Simulation summary

Task: estimate the PBEsol result for Pd3CoGe2 (space group P-62m, hexagonal) (compare: mixture).
Answer: E_g (PBEsol) 0.00 eV

Q: What does PBEsol give for Rh2BaSi2 (space group I4/mmm, tetragonal) (compare: structure)?
A: The E_g (PBEsol) is 0.00 eV.